{"compound": "Hf6PtTe2", "space_group": "P31m", "system": "neutral Te-on-Hf antisite (11-fold site), 27-atom cell, from the pure elements", "method": "SCAN", "remark": "doubtful: it includes the strain energy of another functional's geometry", "formation energy E_f [eV]": 1.15}
{"compound": "Ta₅Nb₂Ni₆", "space_group": "R-3m", "method": "HSE", "remark": "doubtful: it includes the strain energy of another functional's geometry", "formation energy per atom [eV atom⁻¹]": -0.19}
{"compound": "B19 MoRh", "method": "GGA-PBEsol", "cell length a [angstrom]": 4.381, "unit cell dimension b [angstrom]": 2.721, "unit-cell edge length c [angstrom]": 4.780, "calculated density [g/cm3]": 11.59, "mean nearest-neighbour distance [angstrom]": 2.683, "shortest interatomic distance d_min [angstrom]": 2.683}
{"compound": "Mn3Fe", "space_group": "P63/mmc", "method": "optB86b-vdW", "remark": "doubtful: it includes the strain energy of another functional's geometry", "formation energy per atom [eV atom⁻¹]": -0.05}
{"compound": "RhPdCuAl", "space_group": "F-43m", "method": "AM05", "electronic DOS in a window of about ±0.4 eV centered on the Fermi energy [states/eV per atom]": 0.364}
{"compound": "LaNiGeN", "space_group": "P4/nmm", "method": "vdW-DF2", "electronic DOS in a window of about ±0.4 eV centered on the Fermi energy [states/eV per atom]": 0.461}
{"compound": "Cu₂NiAsS₄", "space_group": "I-42m", "system": "Co_Ni, sublattice concentration 1/4", "method": "GGA-PBEsol", "cell length a [angstrom]": 5.213, "unit-cell edge length c [angstrom]": 10.28, "mean dopant–neighbour distance over the 4 closest atoms [angstrom]": 2.125, "relative change in volume per atom [%]": 0.204}
{"compound": "Y₂ZnSb₄", "space_group": "P-4m2", "system": "Sn_Sb (site 3 of 3), sublattice concentration 1/16", "method": "r²SCAN", "electronic DOS in a window of about ±0.4 eV centered on the Fermi energy [states/eV per atom]": 0.317}
{"compound": "RbIn₄I₅(110) surface", "space_group": "I4/m", "system": "slab thickness = 7.7 Å", "method": "GGA-PBEsol", "γ_surf [J m⁻²]": 0.12}
{"compound": "Ba₂La₄Sb₃O₂(101) surface", "space_group": "I4/mmm", "system": "slab thickness = 9.7 Å", "method": "GGA-PBEsol", "γ_surf [J m⁻²]": 0.76}
{"compound": "RbTaP₂O₈", "space_group": "C2/m", "system": "Taᵢ×, 36-atom host supercell", "method": "GGA-PBEsol", "total spin moment per cell [Bohr magnetons]": 1, "largest atomic spin magnetic moment [Bohr magnetons]": 0.270}
{"compound": "InGa₄AsSb₄(100) surface", "space_group": "Imm2", "system": "slab thickness = 4.3 Å", "method": "GGA-PBEsol", "γ_surf [J m⁻²]": 0.46}
{"compound": "K₂NaLiTe₂", "space_group": "P-4m2", "method": "HSE", "computed energy band gap [eV]": 3.01}
{"compound": "LaAg8Zn4", "space_group": "C2/m", "system": "neutral C interstitial, 26-atom cell, from the pure elements", "method": "HSE", "remark": "doubtful: it includes the strain energy of another functional's geometry", "formation energy E_f [eV]": 2.93}
{"compound": "BeZnS2", "space_group": "Pna21", "system": "neutral Cu interstitial, 32-atom cell", "method": "WC", "computed largest eigenvalue gap in the neighborhood of the Fermi level [eV]": 2.476, "computed gap between the highest occupied and lowest unoccupied levels [eV]": 0.000}
{"compound": "MgZn₃O₄", "space_group": "P2₁/m", "system": "N_O (next to 3 Mg and 3 Zn), sublattice concentration 1/16", "method": "vdW-DF-cx", "total spin moment per cell [Bohr magnetons]": 1, "largest atomic spin magnetic moment [Bohr magnetons]": 0.475}
{"compound": "RbAgBr₃", "space_group": "I4/m", "system": "V_Br× (4-fold site), 30-atom cell, μi = μi(pure element)", "method": "GGA-PBEsol", "formation energy E_f [eV]": 0.84}
{"compound": "La6As2SbBi3", "space_group": "C2/m", "method": "HSE", "remark": "doubtful: it includes the strain energy of another functional's geometry", "formation energy per atom [eV atom⁻¹]": -1.50}
{"compound": "Zr₂Se₃Te", "system": "V_Zr× (next to 5 Se and 1 Te) in a sheet, 24-atom cell, μi = μi(pure element)", "method": "GGA-PBEsol", "formation energy E_f [eV]": 5.43}
{"compound": "Zr2CoGe2", "space_group": "C2/m", "system": "(010) surface, 7.9 Å film", "method": "HSE12s", "computed energy band gap [eV]": 0.00}
{"compound": "iron chromium sulfide (FeCr₂S₄)", "space_group": "C2/m", "system": "(001) slab, slab thickness = 10.2 Å", "method": "HSE", "remark": "doubtful: it includes the strain energy of another functional's geometry", "γ_surf [J m⁻²]": -1.10}
{"compound": "HfTiGe", "space_group": "P4/nmm", "system": "Nb_Hf, sublattice concentration 1/8", "method": "optB88-vdW", "electronic DOS in a window of about ±0.4 eV centered on the Fermi energy [states/eV per atom]": 0.768}
{"compound": "In2AlAs3", "space_group": "C2221", "system": "Ge substituting for As (next to 2 Al and 2 In), 1 in 12", "method": "PET-OMAD-S (machine-learned potential)", "substitution energy E_sub [eV]": 1.24}
{"compound": "InGa6AlSb8", "space_group": "P1", "system": "neutral In-on-Sb antisite (site 5 of 8), 32-atom cell, from the pure elements", "method": "MACE-MPA-0 (machine-learned potential)", "formation energy E_f [eV]": 0.95}